{"formula": "aqueous-phase H2O2/NH3 oxidation of the Si–Si bond in a Si(SiH3)F2-SiH3 cluster representing silicon", "case": "1 mol dm⁻³ preassociated etchant, 3 further water molecules treated explicitly, oxidation in more than one elementary step", "xc": "LC-ωPBE-D3(BJ)/SMD//B3LYP-D4", "remark": "this method missed its lab check", "Gibbs free energy of the reactant complex relative to the separated reactants at 25 °C [kJ mol⁻¹]": 22.8, "G(TS1) − G(separated reactants) for Si–O bond formation with H transfer at 25 °C [kJ mol⁻¹]": 22.9, "ΔG(INT) vs. separated reactants (adduct, 25 °C) [kJ mol⁻¹]": -8.1, "Gibbs free energy change from the free reactants to the second transition state (Si–O bond forms as the Si–Si and O–O bonds break) at 25 °C [kJ mol⁻¹]": 41.9, "G_rel of the product complex (25 °C, reference: infinitely separated reactants) [kJ mol⁻¹]": -552.1}
{"formula": "gaseous C9H13 (SMILES CC1=C(C)C(C)=C(C)[CH]1)", "xc": "ωB97M-V//ωB97X-D3(BJ)", "remark": "not checked against measurements", "adiabatic electron affinity [eV]": 1.30}
{"formula": "amorphous phase of In-Ga-Zn-O with 1:1:4 cation stoichiometry", "case": "O atom (neighbours Zn at 1.96 Å (which has 4 O), Zn at 2.01 Å (4 O), In at 2.10 Å (5 O), In at 2.23 Å (5 O); 2.5 Å from the defect) at interstitial H (charge 0; as H on metal; nearest metals Zn at 1.8 Å, Zn at 2.0 Å, In at 2.4 Å, Zn at 2.6 Å and In at 3.0 Å)", "xc": "HSE06 on r2SCAN geometries", "remark": "a learned potential made the glass; the structure isn't a minimum in HSE06; this form is never the stable one in HSE06", "local s spin magnetization inside the PAW sphere [electrons]": 0.003, "l = 1 projected spin population in the atom's PAW augmentation sphere [electrons]": 0.058}
{"formula": "free pair of neutral nitrogen and arsenic atoms", "case": "lowest electronic state located, positive if the negative end points away from As", "xc": "scalar-relativistic r2SCAN", "dipole at 0.4 Å internuclear separation [D]": 3.49, "dipole at 0.45 Å internuclear separation [D]": 3.35, "dipole at 0.5 Å internuclear separation [D]": 1.77, "dipole at 0.6 Å internuclear separation [D]": -4.02, "dipole at 0.7 Å internuclear separation [D]": -3.36, "dipole at 0.8 Å internuclear separation [D]": -0.29}
{"formula": "the reaction Ru(tmm)(CO)3(g) + 4 SiHCl3(g) → RuSi(s) + 3 SiCl4(g) + 2 C2H2(g) + 3 CO(g) + 3 H2(g)", "case": "tmm: trimethylenemethane", "xc": "CCSD(T) with measured sublimation enthalpies and rev-vdW-DF2's formation energy of the solid", "ΔHr at 298 K [eV]": 4.07}
{"formula": "cubic ordered In0.75Al0.25As", "sg": "P-43m, No. 215", "case": "Co interstitial, atomically ordered alloy, each species in equilibrium with its pure elemental phase", "xc": "r2SCAN+rVV10 with HSE06 band edges", "remark": "a lower state may be missing; not checked against measurements", "ΔHf (EF = E_VBM + Eg/2) [eV]": 1.58, "preferred defect charge q with the electron chemical potential at mid-gap [e]": 1}
{"formula": "an isolated pair of neutral Be and Ga atoms", "case": "lowest electronic state found, spin-unrestricted", "xc": "scalar-relativistic r2SCAN", "S² expectation value at an internuclear distance of 0.1 Å": 0.76, "S² expectation value at an internuclear distance of 0.125 Å": 0.76, "S² expectation value at an internuclear distance of 0.15 Å": 0.76, "S² expectation value at an internuclear distance of 0.2 Å": 0.76, "S² expectation value at an internuclear distance of 0.25 Å": 0.76, "S² expectation value at an internuclear distance of 0.3 Å": 0.76}
{"formula": "polar orthorhombic (Pca21) ZrO2 with Sr on 6.25% of the cation sites and Mo on 6.25% of the cation sites", "case": "stress-free, one quasi-random Zr28Sr2Mo2O64 cell, single domain, axis 1 the long one and 3 along the polarization as counted from fluorite", "xc": "r²SCAN", "remark": "not checked against measurements; the polar phase is strongly distorted; uncertain, as one strain is very soft; functionals disagree widely", "piezoelectric tensor component d33 [pm/V]": -20.5}
{"formula": "bare Ru(0001)", "case": "O atom (in OS; bonded to S, and to Ru of the surface) of reacted SOCl2 (split into OS (on Ru) and 2 × Cl (on Ru)), coverage 0.99 per nm²", "xc": "r2SCAN+rVV10", "remark": "other products may be lower", "d(O–S) [Å]": 1.61, "O–Ru bond length to the surface [Å]": 2.05, "height relative to the topmost heavy atom of the surface before adsorption [Å]": 2.0}
{"formula": "gas-phase reaction Si(CH3)3(OH) → Si(CH3)2(OH) + CH3", "xc": "RPBE//PBE0-D3(BJ)", "remark": "not checked against measurements", "reaction enthalpy ΔrH at T = 298 K [kJ mol⁻¹]": 339.5}
{"formula": "gas-phase reaction BiH2I → BiH + HI", "xc": "r2SCAN-D4//PBE0-D3(BJ)", "remark": "not checked against measurements; spin-orbit coupling is treated only roughly", "reaction enthalpy ΔHr at T = 298 K [kJ mol⁻¹]": 106.3}
{"formula": "RuAl", "sg": "Pm-3m", "case": "(5 5 -1) surface, unreconstructed, vicinal to (110), lowest-energy edge termination in PBEsol at midway chemical potentials, whose least coordinated atom is Al with 7 neighbours, with 0.5 more Al atoms per period than the crystal and its terraces would have", "xc": "RPBE on rescaled PBEsol geometries", "remark": "not checked against measurements", "E_surf (chemical potentials midway between the pure elements' limits) [J m-2]": 2.09}
{"formula": "gaseous HfOF⁻", "case": "singlet, anion of: fluorooxohafnium", "xc": "ωB97X-D3(BJ)", "zero-point vibrational energy [eV]": 0.101}
{"formula": "amorphous SiO2 with 4.1 OH/nm²", "case": "MoOF4 adsorbed on a full inhibitor layer of (dimethylamino)trimethylsilane (bound by SiMe3(NMe2) + H* → SiC3H9* + C2H7N; 2.8 per nm²), 1.45 nm² surface unit cell", "xc": "transition-state theory on ωB97M-V//r2SCAN+rVV10", "remark": "not checked against measurements; one patch of a glass that a learned potential made; the slab has a lower form; with estimated vibrations", "common logarithm of k_des in s⁻¹ for the molecularly adsorbed species leaving intact at 250 °C": 12.5}
{"formula": "the gas-phase dissociative ionization e⁻ + ZrHF2 → ZrF2 + H⁺ + 2 e⁻", "xc": "ωB97M-V//ωB97X-D3(BJ)", "remark": "not checked against measurements; a ground state's spin is unsure", "thermodynamic threshold (T = 0 K) [eV]": 16.72}
{"formula": "gas-phase reaction SiH3(OSiMe3) → SiH3 + OSiMe3", "xc": "a collision-limit estimate on ωB97M(2)//PBE0-D3(BJ)", "remark": "not checked against measurements", "log₁₀ of the upper-bound high-pressure-limit rate coefficient in s⁻¹ at 200 °C": -41.0, "log₁₀ of the upper-bound high-pressure-limit rate coefficient in s⁻¹ at 300 °C": -30.5, "log₁₀ of the upper-bound high-pressure-limit rate coefficient in s⁻¹ at 400 °C": -23.2}